CsCl-type LuZn, at the r2SCAN equilibrium geometry by r2SCAN + Boltzmann transport with a constant mean free path (remark: not checked against measurements) -> transverse orbital magnetoresistance Δρ/ρ (averaged over three axes, with field times mean free path at 100 T nm) 1.4 %, transverse orbital magnetoresistance Δρ/ρ (averaged over three axes, with field times mean free path at 1000 T nm) 23 %, longitudinal orbital magnetoresistance Δρ/ρ (averaged over three axes, with field times mean free path at 100 T nm) 0.33 %, longitudinal orbital magnetoresistance Δρ/ρ (averaged over three axes, with field times mean free path at 1000 T nm) 6.2 %
adlayer of vtms on Al-terminated θ-CuAl2(001), 1.46 nm² cell, vtms: vinyltrimethylsilane, SiC5H12 by rev-vdW-DF2 (remark: not checked against measurements) -> mean adsorption energy per adsorbate (negative if bound) (0.7 per nm²) -1.48 eV, mean adsorption energy per adsorbate (negative if bound) (1.4 per nm²) -1.53 eV, mean adsorption energy per adsorbate (negative if bound) (2.1 per nm²) -1.50 eV, mean adsorption energy per adsorbate (negative if bound) (2.7 per nm²) -1.52 eV
clean ruthenium (0001) surface, reaction TiCl4 → TiCl4* (between the inhibitors) at a full inhibitor layer of bis(dimethylamino)dimethylsilane (bound by SiMe2(NMe2)2 → SiC6H17N2* + ½ H2; 1.9 per nm²), 1.57 nm² surface unit cell, gas-phase pressure of 10 Pa by transition-state theory on rev-vdW-DF2//r2SCAN+rVV10 (remark: not checked against measurements; from a constrained structure, not a true saddle; the inhibitors move aside, over an unknown barrier; the top may be a constrained point on the way into the layer; with estimated vibrations) -> log10 of the reaction probability per collision (250 °C) -0.7
alpha-quartz SiO2 in P3221, N on O's site next to S on O's site, charge +1, C1 symmetry, local vibrational mode: the only one, in a phonon gap by RPBE at r2SCAN's lattice (remark: its lab check passed, but had no case like this) -> harmonic wavenumber 924 cm-1
NH3 adsorbed on fluorinated anatase TiO2(101), with 5.2 terminal F and 5.2 bridging F per nm², coverage 0.86 per nm², intact by r2SCAN+rVV10 -> deformation energy of the surface 0.95 eV, deformation energy of the adsorbate 0.00 eV, interaction energy of the deformed adsorbate and surface -1.72 eV, nonlocal dispersion term of the adsorption energy -0.16 eV, zero-point energy change on adsorption 0.15 eV, highest harmonic wavenumber of the adsorbate 3567 cm-1
ScFeB4 in Pbam, r2SCAN structure, axes c < a < b by PBEsol + Boltzmann transport with a constant mean free path (remark: not checked against measurements) -> transverse orbital magnetoresistance Δρ/ρ (averaged over three axes, with field times mean free path at 100 T nm) 1.5 %, transverse orbital magnetoresistance Δρ/ρ (averaged over three axes, with field times mean free path at 1000 T nm) 34 %, longitudinal orbital magnetoresistance Δρ/ρ (averaged over three axes, with field times mean free path at 100 T nm) 0.66 %, longitudinal orbital magnetoresistance Δρ/ρ (averaged over three axes, with field times mean free path at 1000 T nm) 9.4 %
gas-phase dissociative electron attachment e⁻ + InCpMe2 → InMe2⁻ + Cp by PBE0-D3(BJ)//ωB97X-D3(BJ) (remark: not checked against measurements) -> thermochemical threshold energy at 0 K 1.36 eV
gaseous Si(OH)3, name: trihydroxosilicon by ωB97M-V//ωB97X-D3(BJ) -> Si 3p share of the extra electron's orbital in the relaxed anion 35 %, Si 3s share of the extra electron's orbital in the relaxed anion 32 %, O 2p share of the extra electron's orbital in the relaxed anion 19 %, H 1s share of the extra electron's orbital in the relaxed anion 6 %, share of the extra electron's orbital in the relaxed anion that lies outside the free atoms' occupied shells 6 %, root-mean-square radius of the extra electron's orbital in the relaxed anion 1.8 Å
Al in Fm-3m, open [11-2] step on the (111) surface, non-reconstructed (354) vicinal slab, 1 ML step height, 11.4 Å terrace width by r2SCAN+rVV10 on rescaled PBEsol geometries (remark: this method missed its lab check) -> step formation energy per period 512 meV, step formation energy per length 105.0 meV/Å
O diffusion along the Σ11 [1-10] symmetric tilt boundary with a (113) boundary plane in fcc Cu by PBEsol (remark: the same calculation in r2SCAN missed its lab check) -> migration barrier of the interstitial O (along [1-10]) 0.76 eV, migration barrier of the interstitial O (along [33-2]) 0.95 eV
wurtzite AlN with La on 16.7% of the cation sites, (0001) film at 0% biaxial strain, one quasi-random Al40La8N48 cell, uniform polarization reversal through the layered hexagonal structure by r2SCAN+rVV10 -> mean travel of the anions relative to the cations 1.221 Å, effective charge of an anion over its travel -2.96 e
single gas-phase pair of neutral Mg and W atoms, energy: CM frame, scattering: classical, potential: repulsive part, state: lowest found by scalar-relativistic r2SCAN (remark: not checked against measurements) -> momentum-transfer cross section (at 100 eV) 3.84 Å², momentum-transfer cross section (at 300 eV) 2.26 Å², momentum-transfer cross section (at 1000 eV) 1.15 Å², momentum-transfer cross section (at 3000 eV) 0.579 Å²